{"compound": "arsenic vacancy with N added, close to the interface between Al2O3 and As-terminated GaAs(001)", "system": "0.7 Å into the GaAs from interface 1, the upper As-terminated (001) face of GaAs against Al2O3", "method": "HSE06", "remark": "one site in one model; one charge is only metastable; this method missed its lab check", "+1/0 CTL relative to the GaAs VBM [eV]": -0.11}